ωB97M-V//r2SCAN+rVV10 gives the reaction [C6H13S]* + Hf(NMe2)4 → NMe2* + [C6H13S]Hf(NMe2)3 (Hf(NMe2)4 = tetrakis(dimethylamido)hafnium) at a full inhibitor layer of hexanethiol (bound by HexSH + OH* → C6H13S* + H2O; 4.2 per nm²), less one molecule per cell, on amorphous HfO2 surface bearing 6.7 OH groups per nm² (supercell area of 1.19 nm²) (remark: not checked against measurements; in the adsorbed product the ligand only bridges to the surface; one patch of a glass that a learned potential made) a reaction energy from the separated reactants to the adsorbed products of -0.46 eV.